Simulation summary

According to r2SCAN+rVV10, perovskite rubidium manganese trifluoride (Pm3̄m, no. 221) has a mass density of 4.39 g/cm^3, an energy relative to competing phases of -41 meV per atom and an atomisation energy per atom of 4.43 eV atom⁻¹. When RbMnF3 (Pm-3m) is measured, the density is 4.32 g/cm³ (perovskite). According to r2SCAN+U, aluminum molybdenum oxide (AlMoO₃) (R3̄, no. 148) has a mass density of 5.59 g/cm^3 and an energy relative to competing phases of 19 meV per atom.